Relaxed structures from a DFT study of Pb on Ge's site at the perfect screw dislocation in Ge (Fd-3m)

They can include metastable forms and reference structures, such as a clean host or a free molecule. Learned potentials proposed many of the starting structures, and made any amorphous part.

The defect in the dipole's cell (Ge575Pb), relaxed in r2SCAN:
576
Lattice="21.2816 -19.7002 2.0054 20.7081 19.7002 -2.014 0 0 16.0607" pbc="T T T"
Ge 30.172 10.254 -1
Ge 27.836 9.488 -0.772
Ge 13.869 6.903 -0.661
Ge 13.874 9.361 -0.726
Ge 25.521 6.197 -0.56
Ge 16.191 10.205 -0.583
Ge 23.176 10.286 -0.564
Ge 25.488 13.591 -0.604
Ge 18.555 6.137 -0.488
Ge 20.869 6.982 -0.477
Ge 20.859 9.442 -0.521
Ge 16.19 12.665 -0.549
Ge 23.168 12.748 -0.512
Ge 18.505 13.507 -0.47
Ge 18.587 3.68 -0.343
Ge 18.484 15.966 -0.332
Ge 20.788 16.822 -0.308
Ge 20.719 19.277 -0.05
Ge 14.19 -0.474 0.047
Ge 16.447 0.379 -0.035
Ge 40.811 0.403 0.01
Ge 5.84 0.472 0.086
Ge 30.072 0.542 0.31
Ge 25.701 -3.674 0.375
Ge 14.114 -2.938 0.371
Ge 5.716 2.921 0.373
Ge 36.071 3.622 0.407
Ge 27.999 -2.825 0.492
Ge 33.755 2.756 0.536
Ge 8.049 3.671 0.627
Ge 11.826 -6.295 0.747
Ge 11.836 -3.875 0.667
Ge 8.047 6.15 0.729
Ge 30.457 -6.975 0.855
Ge 31.35 6.973 0.883
Ge 10.361 9.422 1.003
Ge 31.358 9.434 0.955
Ge 9.473 -6.986 1.086
Ge 10.362 6.954 1.087
Ge 32.788 -6.209 1.201
Ge 32.848 -3.754 1.177
Ge 28.992 6.292 1.213
Ge 12.698 10.195 1.234
Ge 28.978 3.876 1.287
Ge 26.677 10.292 1.289
Ge 7.066 -2.774 1.44
Ge 12.754 2.798 1.402
Ge 15.053 6.105 1.396
Ge 17.364 9.401 1.442
Ge 24.35 9.472 1.425
Ge 26.675 12.759 1.35
Ge 15.018 13.482 1.448
Ge 15.072 3.644 1.548
Ge 22.042 6.168 1.538
Ge 17.372 6.941 1.492
Ge 24.357 7.013 1.46
Ge 19.681 10.243 1.486
Ge 19.671 12.702 1.532
Ge 21.984 13.546 1.521
Ge 4.752 -3.641 1.566
Ge 35.139 -2.947 1.568
Ge 26.705 2.924 1.589
Ge 10.754 -0.567 1.672
Ge 19.761 2.856 1.7
Ge 22.067 3.708 1.677
Ge 21.954 16.003 1.667
Ge 34.968 -0.496 1.895
Ge 26.628 0.459 1.914
Ge 17.54 -0.455 2.033
Ge 24.37 -0.398 1.991
Ge 2.293 0.439 1.991
Ge 12.971 0.37 1.962
Ge 19.84 0.402 1.98
Ge 37.293 0.37 1.998
Ge 6.975 -0.34 2.116
Ge 20.041 -16.843 2.278
Ge 22.345 -15.989 2.298
Ge 22.226 -3.701 2.295
Ge 17.591 -2.912 2.274
Ge 24.53 -2.846 2.335
Ge 22.317 -13.532 2.433
Ge 19.951 -7.003 2.435
Ge 22.265 -6.159 2.443
Ge 15.285 -3.756 2.381
Ge 37.257 2.823 2.361
Ge 4.546 3.74 2.387
Ge 17.655 -12.767 2.478
Ge 24.631 -12.694 2.508
Ge 17.646 -10.306 2.528
Ge 24.623 -10.237 2.539
Ge 19.963 -9.463 2.482
Ge 15.299 -6.213 2.521
Ge 15.334 -13.609 2.573
Ge 26.932 -6.947 2.608
Ge 29.142 -3.692 2.596
Ge 10.625 -2.892 2.613
Ge 12.984 -9.496 2.737
Ge 26.937 -9.398 2.679
Ge 12.987 -7.046 2.741
Ge 32.545 3.643 2.676
Ge 29.261 -6.147 2.79
Ge 9.201 3.007 2.761
Ge 32.545 6.113 2.809
Ge 9.104 0.597 3.047
Ge 30.071 0.645 2.973
Ge 30.175 10.266 3.021
Ge 33.984 -7.05 3.236
Ge 8.299 -6.129 3.165
Ge 30.177 3.049 3.218
Ge 11.551 6.115 3.166
Ge 8.316 -3.655 3.284
Pb 31.603 -2.807 3.327
Ge 11.553 3.644 3.312
Ge 27.844 7.022 3.291
Ge 13.867 9.396 3.296
Ge 27.844 9.482 3.276
Ge 13.875 6.931 3.36
Ge 16.192 10.213 3.433
Ge 23.173 10.277 3.449
Ge 25.484 13.578 3.398
Ge 18.548 6.129 3.524
Ge 25.523 6.202 3.465
Ge 20.863 6.976 3.534
Ge 20.855 9.435 3.49
Ge 16.185 12.672 3.469
Ge 23.167 12.737 3.499
Ge 18.499 13.516 3.548
Ge 36.285 -3.76 3.596
Ge 3.548 -2.837 3.634
Ge 16.264 2.816 3.615
Ge 25.54 3.744 3.593
Ge 38.593 -2.913 3.698
Ge 23.236 2.892 3.708
Ge 18.576 3.669 3.667
Ge 18.476 15.976 3.688
Ge 20.781 16.827 3.711
Ge 38.534 -0.454 3.946
Ge 27.955 -0.346 3.867
Ge 3.381 -0.393 3.987
Ge 21.002 -0.422 4.019
Ge 16.308 0.37 3.986
Ge 23.285 0.437 3.989
Ge 33.985 0.408 4.046
Ge 40.836 0.402 3.995
Ge 20.696 19.281 3.993
Ge 13.989 -0.491 4.096
Ge 5.638 0.459 4.067
Ge 23.523 -16.808 4.278
Ge 18.863 -16.03 4.321
Ge 18.759 -3.733 4.298
Ge 21.063 -2.878 4.273
Ge 18.787 -6.191 4.436
Ge 25.711 -3.641 4.422
Ge 14.111 -2.939 4.385
Ge 5.714 2.922 4.39
Ge 36.086 3.668 4.434
Ge 18.833 -13.568 4.464
Ge 25.809 -13.503 4.518
Ge 21.149 -12.723 4.451
Ge 21.138 -10.262 4.492
Ge 23.457 -9.42 4.532
Ge 16.473 -7.03 4.516
Ge 23.447 -6.957 4.478
Ge 28.026 -2.789 4.514
Ge 31.733 -0.354 4.459
Ge 14.166 -12.785 4.629
Ge 16.479 -9.489 4.552
Ge 25.766 -6.11 4.57
Ge 11.778 -3.688 4.643
Ge 33.774 2.832 4.586
Ge 28.13 -12.686 4.692
Ge 14.164 -10.33 4.694
Ge 28.13 -10.229 4.703
Ge 11.78 -6.167 4.749
Ge 7.993 3.859 4.683
Ge 8.002 6.279 4.759
Ge 30.465 -6.973 4.879
Ge 31.357 6.952 4.889
Ge 30.459 -9.438 4.955
Ge 10.366 9.431 5.019
Ge 31.356 9.419 4.965
Ge 9.466 -6.967 5.112
Ge 10.357 6.969 5.094
Ge 32.832 -6.315 5.247
Ge 29.04 6.16 5.253
Ge 12.702 10.194 5.289
Ge 26.659 10.316 5.302
Ge 32.914 -3.908 5.409
Ge 7.076 -2.817 5.421
Ge 12.764 2.759 5.449
Ge 29.039 3.683 5.363
Ge 15.052 6.088 5.408
Ge 24.345 9.472 5.442
Ge 26.658 12.771 5.369
Ge 17.372 6.934 5.507
Ge 24.348 7.012 5.476
Ge 17.366 9.397 5.455
Ge 19.684 10.241 5.499
Ge 19.677 12.702 5.542
Ge 15.021 13.481 5.476
Ge 21.993 13.549 5.533
Ge 4.758 -3.662 5.566
Ge 35.157 -2.94 5.636
Ge 26.709 2.921 5.608
Ge 15.081 3.621 5.566
Ge 22.034 6.171 5.552
Ge 9.073 0.55 5.688
Ge 19.753 2.857 5.711
Ge 22.059 3.713 5.688
Ge 21.966 16.01 5.677
Ge 26.828 0.471 5.898
Ge 17.534 -0.459 5.998
Ge 35.191 -0.472 5.952
Ge 6.858 -0.388 5.98
Ge 24.508 -0.39 6.004
Ge 19.816 0.402 5.967
Ge 37.449 0.38 6.021
Ge 12.853 0.325 6.125
Ge 2.289 0.437 6.058
Ge 20.048 -16.844 6.288
Ge 22.354 -15.994 6.309
Ge 22.231 -3.689 6.321
Ge 17.583 -2.913 6.279
Ge 22.328 -13.534 6.446
Ge 15.279 -3.762 6.399
Ge 24.537 -2.836 6.374
Ge 37.283 2.825 6.368
Ge 4.543 3.741 6.399
Ge 17.666 -12.746 6.497
Ge 24.643 -12.691 6.523
Ge 17.654 -10.289 6.546
Ge 19.97 -9.451 6.501
Ge 19.958 -6.993 6.455
Ge 15.299 -6.219 6.528
Ge 22.272 -6.149 6.462
Ge 15.349 -13.577 6.601
Ge 24.633 -10.232 6.554
Ge 26.948 -6.948 6.617
Ge 29.277 -3.659 6.65
Ge 9.203 2.874 6.628
Ge 12.978 -9.496 6.721
Ge 26.959 -9.415 6.687
Ge 12.977 -7.036 6.705
Ge 32.515 3.643 6.721
Ge 29.274 -6.129 6.812
Ge 10.626 -3.021 6.776
Ge 32.525 6.117 6.837
Ge 31.736 -0.594 7.032
Ge 30.172 10.252 7.03
Ge 10.725 -0.612 7.061
Ge 8.278 -6.126 7.19
Ge 31.63 -3.02 7.245
Ge 11.531 6.108 7.173
Ge 33.986 -7.055 7.312
Ge 8.277 -3.657 7.332
Ge 11.513 3.634 7.295
Ge 27.832 7.035 7.258
Ge 13.88 9.348 7.309
Ge 27.836 9.484 7.261
Ge 30.201 2.88 7.388
Ge 13.872 6.893 7.372
Ge 16.194 10.202 7.449
Ge 25.489 13.591 7.426
Ge 18.556 6.136 7.541
Ge 25.522 6.195 7.472
Ge 20.86 9.441 7.508
Ge 23.177 10.286 7.465
Ge 16.194 12.663 7.484
Ge 23.17 12.747 7.518
Ge 36.317 -3.76 7.628
Ge 3.57 -2.841 7.639
Ge 16.282 2.822 7.64
Ge 25.534 3.738 7.612
Ge 20.87 6.982 7.553
Ge 18.508 13.506 7.562
Ge 38.61 -2.909 7.737
Ge 23.226 2.893 7.714
Ge 18.587 3.679 7.686
Ge 18.497 15.965 7.706
Ge 20.797 16.823 7.725
Ge 33.873 0.336 7.916
Ge 38.54 -0.455 8.015
Ge 3.522 -0.392 8.009
Ge 20.976 -0.422 8.007
Ge 27.851 -0.387 8.03
Ge 16.447 0.377 7.994
Ge 23.277 0.436 7.955
Ge 40.82 0.407 8.04
Ge 20.724 19.278 7.981
Ge 14.189 -0.475 8.077
Ge 5.84 0.472 8.115
Ge 23.517 -16.805 8.304
Ge 18.878 -16.019 8.334
Ge 18.747 -3.727 8.312
Ge 21.05 -2.876 8.287
Ge 25.748 -3.663 8.429
Ge 14.112 -2.939 8.401
Ge 30.059 0.563 8.358
Ge 5.716 2.92 8.403
Ge 36.08 3.63 8.438
Ge 18.844 -13.561 8.475
Ge 25.812 -13.501 8.543
Ge 21.157 -12.719 8.462
Ge 21.145 -10.261 8.505
Ge 23.461 -9.419 8.546
Ge 16.463 -7.03 8.534
Ge 23.45 -6.96 8.493
Ge 18.778 -6.187 8.451
Ge 16.473 -9.488 8.57
Ge 25.77 -6.125 8.584
Ge 28.07 -2.818 8.562
Ge 33.765 2.77 8.571
Ge 14.151 -12.771 8.65
Ge 14.146 -10.304 8.709
Ge 28.128 -10.209 8.749
Ge 11.834 -3.876 8.697
Ge 8.049 3.67 8.657
Ge 28.125 -12.664 8.758
Ge 11.825 -6.296 8.778
Ge 8.047 6.15 8.758
Ge 30.466 -6.968 8.891
Ge 31.35 6.973 8.915
Ge 30.465 -9.436 8.974
Ge 10.362 9.419 9.033
Ge 31.357 9.433 8.986
Ge 9.472 -6.987 9.116
Ge 10.362 6.952 9.116
Ge 32.781 -6.164 9.255
Ge 28.986 3.863 9.332
Ge 28.995 6.283 9.251
Ge 12.701 10.188 9.261
Ge 26.676 10.292 9.321
Ge 32.781 -3.68 9.366
Ge 12.754 2.797 9.432
Ge 15.056 6.096 9.426
Ge 26.675 12.76 9.381
Ge 7.067 -2.775 9.469
Ge 17.374 6.938 9.522
Ge 24.357 7.013 9.49
Ge 17.367 9.397 9.472
Ge 24.35 9.472 9.456
Ge 19.683 10.241 9.516
Ge 15.017 13.481 9.478
Ge 4.754 -3.641 9.594
Ge 35.118 -2.938 9.625
Ge 26.707 2.921 9.621
Ge 15.074 3.637 9.578
Ge 22.042 6.168 9.569
Ge 19.675 12.699 9.562
Ge 21.987 13.545 9.551
Ge 10.754 -0.568 9.702
Ge 19.76 2.857 9.731
Ge 22.065 3.708 9.708
Ge 21.964 16.003 9.697
Ge 35.002 -0.49 9.934
Ge 26.628 0.456 9.943
Ge 24.371 -0.398 10.022
Ge 2.296 0.44 10.021
Ge 12.971 0.369 9.992
Ge 19.838 0.403 10.01
Ge 37.316 0.376 10.029
Ge 17.538 -0.455 10.064
Ge 6.975 -0.34 10.146
Ge 20.045 -16.838 10.309
Ge 22.35 -15.983 10.329
Ge 22.231 -3.7 10.325
Ge 17.585 -2.911 10.304
Ge 15.28 -3.756 10.411
Ge 24.538 -2.845 10.366
Ge 37.261 2.825 10.394
Ge 4.546 3.741 10.417
Ge 22.323 -13.525 10.464
Ge 17.659 -12.763 10.509
Ge 24.638 -12.684 10.538
Ge 19.966 -9.461 10.512
Ge 19.952 -7.001 10.465
Ge 22.266 -6.157 10.473
Ge 15.339 -13.603 10.604
Ge 17.648 -10.303 10.559
Ge 24.635 -10.224 10.57
Ge 26.955 -6.921 10.641
Ge 15.298 -6.213 10.552
Ge 10.625 -2.893 10.644
Ge 26.952 -9.379 10.709
Ge 29.31 -3.65 10.703
Ge 32.546 3.644 10.705
Ge 12.984 -9.496 10.769
Ge 12.986 -7.046 10.773
Ge 29.294 -6.125 10.832
Ge 9.201 3.006 10.791
Ge 32.544 6.112 10.841
Ge 30.088 0.605 10.979
Ge 9.104 0.597 11.077
Ge 30.174 10.267 11.052
Ge 8.299 -6.129 11.195
Ge 11.551 6.112 11.196
Ge 33.985 -7.057 11.258
Ge 8.316 -3.655 11.314
Ge 30.193 3.013 11.258
Ge 11.554 3.642 11.342
Ge 27.843 7.021 11.323
Ge 13.872 9.386 11.318
Ge 27.844 9.482 11.307
Ge 31.62 -2.884 11.377
Ge 13.877 6.923 11.388
Ge 25.485 13.58 11.428
Ge 25.522 6.201 11.495
Ge 20.856 9.434 11.522
Ge 16.194 10.21 11.461
Ge 23.173 10.278 11.479
Ge 16.187 12.669 11.496
Ge 23.168 12.737 11.53
Ge 36.292 -3.76 11.626
Ge 16.264 2.815 11.647
Ge 25.539 3.744 11.622
Ge 18.548 6.129 11.555
Ge 20.863 6.975 11.564
Ge 18.502 13.513 11.576
Ge 38.599 -2.913 11.73
Ge 3.555 -2.836 11.664
Ge 23.234 2.893 11.738
Ge 18.575 3.669 11.698
Ge 18.489 15.974 11.712
Ge 20.79 16.826 11.738
Ge 27.96 -0.341 11.898
Ge 38.543 -0.456 11.978
Ge 3.382 -0.393 12.018
Ge 21 -0.422 12.048
Ge 16.308 0.369 12.017
Ge 23.283 0.438 12.018
Ge 40.842 0.402 12.027
Ge 20.698 19.279 12.026
Ge 13.988 -0.49 12.127
Ge 33.968 0.371 12.059
Ge 5.639 0.459 12.098
Ge 23.524 -16.807 12.308
Ge 18.754 -3.734 12.325
Ge 21.057 -2.878 12.296
Ge 31.748 -0.565 12.336
Ge 18.866 -16.027 12.353
Ge 25.735 -3.643 12.439
Ge 14.109 -2.939 12.417
Ge 5.714 2.922 12.42
Ge 18.835 -13.567 12.494
Ge 25.809 -13.503 12.549
Ge 21.151 -12.721 12.482
Ge 21.14 -10.261 12.522
Ge 16.472 -7.031 12.546
Ge 23.449 -6.956 12.507
Ge 18.785 -6.191 12.466
Ge 28.053 -2.78 12.549
Ge 36.068 3.644 12.466
Ge 16.478 -9.49 12.583
Ge 23.459 -9.418 12.562
Ge 25.769 -6.11 12.6
Ge 33.749 2.801 12.615
Ge 14.165 -12.787 12.66
Ge 28.13 -12.688 12.721
Ge 14.163 -10.332 12.725
Ge 28.13 -10.23 12.733
Ge 11.777 -3.688 12.674
Ge 7.993 3.858 12.713
Ge 11.78 -6.167 12.78
Ge 8.002 6.278 12.789
Ge 30.467 -6.988 12.909
Ge 31.355 6.952 12.919
Ge 30.459 -9.449 12.987
Ge 10.365 9.425 13.049
Ge 31.355 9.419 12.995
Ge 9.466 -6.967 13.143
Ge 10.357 6.965 13.125
Ge 32.824 -6.303 13.249
Ge 32.836 -3.881 13.297
Ge 29.04 6.154 13.281
Ge 12.701 10.191 13.299
Ge 26.657 10.319 13.331
Ge 29.041 3.674 13.39
Ge 15.052 6.089 13.44
Ge 26.658 12.774 13.399
Ge 7.077 -2.816 13.452
Ge 12.764 2.76 13.48
Ge 17.371 6.935 13.538
Ge 24.347 7.013 13.506
Ge 17.365 9.397 13.486
Ge 24.344 9.472 13.472
Ge 19.684 10.241 13.529
Ge 15.021 13.479 13.499
Ge 4.76 -3.66 13.597
Ge 35.116 -2.944 13.633
Ge 26.708 2.922 13.637
Ge 15.081 3.622 13.598
Ge 22.033 6.171 13.583
Ge 19.677 12.702 13.573
Ge 21.993 13.549 13.563
Ge 9.073 0.551 13.718
Ge 19.752 2.857 13.742
Ge 22.058 3.713 13.718
Ge 21.966 16.01 13.708
Ge 26.827 0.474 13.926
Ge 17.533 -0.459 14.029
Ge 35.185 -0.482 13.97
Ge 6.858 -0.387 14.011
Ge 24.506 -0.389 14.031
Ge 19.816 0.402 13.997
Ge 37.444 0.372 14.047
Ge 2.29 0.436 14.09
Ge 12.854 0.325 14.156
Ge 20.049 -16.845 14.319
Ge 22.354 -15.995 14.339
Ge 22.226 -3.692 14.337
Ge 17.583 -2.913 14.309
Ge 15.279 -3.762 14.429
Ge 24.53 -2.839 14.379
Ge 37.277 2.817 14.398
Ge 4.542 3.739 14.43
Ge 22.327 -13.536 14.477
Ge 17.657 -12.757 14.527
Ge 19.966 -9.456 14.53
Ge 19.954 -6.998 14.484
Ge 22.268 -6.152 14.489
Ge 15.339 -13.596 14.631
Ge 24.642 -12.694 14.553
Ge 17.649 -10.297 14.576
Ge 24.631 -10.235 14.584
Ge 26.944 -6.955 14.647
Ge 15.298 -6.219 14.559
Ge 26.957 -9.421 14.717
Ge 12.977 -7.037 14.736
Ge 29.258 -3.669 14.681
Ge 9.203 2.874 14.659
Ge 12.978 -9.497 14.752
Ge 29.268 -6.139 14.836
Ge 10.627 -3.02 14.808
Ge 32.506 3.637 14.751
Ge 32.522 6.113 14.866
Ge 31.718 -0.617 14.98
Ge 10.726 -0.611 15.092
Ge 8.278 -6.125 15.221
Ge 31.62 -3.034 15.2
Ge 11.53 6.109 15.204
Ge 33.988 -7.06 15.311
Ge 11.513 3.636 15.326
Ge 27.83 7.04 15.281
Ge 8.278 -3.656 15.364
Ge 30.196 2.869 15.418
Ge 36.312 -3.762 15.622
Ge 25.533 3.739 15.64
Ge 38.608 -2.911 15.745
Ge 3.57 -2.841 15.67
Ge 16.282 2.824 15.672
Ge 23.226 2.893 15.743
Ge 33.845 0.319 15.92
Ge 38.529 -0.46 16.045
Ge 3.522 -0.392 16.041
Ge 20.977 -0.423 16.036
Ge 23.277 0.436 15.984
Ge 27.846 -0.383 16.06
Ge 23.517 -16.807 16.334
Ge 18.75 -3.728 16.34
Ge 21.054 -2.877 16.312
Ge 18.873 -16.024 16.363
Ge 18.839 -13.567 16.505
Ge 21.152 -12.724 16.492
Ge 21.139 -10.267 16.535
Ge 23.441 -6.968 16.521
Ge 18.778 -6.188 16.481
Ge 25.81 -13.504 16.573
Ge 16.471 -9.491 16.599
Ge 23.455 -9.426 16.575
Ge 16.463 -7.032 16.564
Ge 25.758 -6.135 16.61
Ge 14.147 -12.776 16.68
Ge 14.144 -10.308 16.739
Ge 28.123 -12.668 16.788
Ge 28.124 -10.215 16.78
Ge 30.462 -9.442 17.003
